DFT results

[SevenNet-0 (machine-learned potential)] LaAgPt2Zn2 (space group No. 66): volume = 18.9 Å³/atom
[HSE06] ZrCoPtZn (space group No. 216) (remark: without LO-TO splitting): highest zone-center phonon = 215 cm-1
[r²SCAN] PtMn (space group P4/mmm), +0.8% uniaxial strain along [001]: density = 14.03 g/cm³, mean distance to the nearest neighbour = 2.723 Å, shortest distance from Pt to its first shell of neighbours = 2.723 Å, longest distance from Pt to its first shell of neighbours = 2.832 Å, mean transverse strain = -0.330 %
[r²SCAN] CdAlNO (space group No. 26), lattice fixed to that of ZnAlNO: static dielectric constant = 7.6
[HSE06] Ir4P4TeS3 (space group No. 146): volume = 15.9 Å³/atom
[r²SCAN0] Ga2SiSe (space group No. 122), biaxially strained by -1% in the (100) plane: calculated smallest direct gap = 2.763 eV
[MACE-MPA-0+D3(BJ) (machine-learned potential)] TaTe2H (space group R3m): formation energy = -0.44 eV/atom
[HSE12s] CaMg3Se4 (space group No. 8), -2.4% uniaxial deformation along [010]: calculated smallest direct gap = 3.597 eV
[r²SCAN] Ta2CoAl3 (space group No. 166): resistivity from phonons at 300 K (in the basal plane) = 44.08 μΩ cm, resistivity from phonons at 300 K (along c) = 33.50 μΩ cm, electron-phonon coupling constant λ = 0.386, electrons' mean free path at 300 K = 3.776 nm
[HSE03] IrCo2Al2Ga (space group No. 139) (remark: doubtful): volume = 12.4 Å³/atom
[HSE06] Ir4Ga3Si (space group No. 123): volume = 13.7 Å³/atom
[r²SCAN] CsHO (space group No. 36), biaxially strained by -1.5% in the (001) plane: energy relative to the unstrained cell = 0.872 meV/atom, mean in-plane stress, positive in tension = -0.504 GPa
[r²SCAN] Cs3KAuI2Cl (space group No. 6): volume = 48.7 Å³/atom
[r²SCAN] Ni2In3 (space group No. 164), (11-20) biaxial strain, ε_∥ = +2%, ε_⊥ = 0: mean distance to the nearest neighbour = 2.661 Å, shortest distance from In to its first shell of neighbours = 2.656 Å, longest distance from In to its first shell of neighbours = 3.213 Å
[N12-SX] HgPbSe2 (space group No. 115): energy of mixing from HgSe and PbSe in the F-43m structure = 38.26 meV/atom
[PBEsol] KNa2SbSe3S (space group No. 8): density = 3.667 g/cm³, mean distance to the nearest neighbour = 2.626 Å, lattice constant a = 8.030 Å, lattice constant b = 10.87 Å, lattice constant c = 6.341 Å, β of the conventional cell = 128.9 °